CdP₂O₆N₂H₆ (0001) in P-3 by r2SCAN+D4 -> surface energy 0.14 J/m²